Formula	Symmetry	Method	Cell volume per atom [Å^3/atom]
Mg2IrO4	P2/m, monoclinic	DFT-r2SCAN	11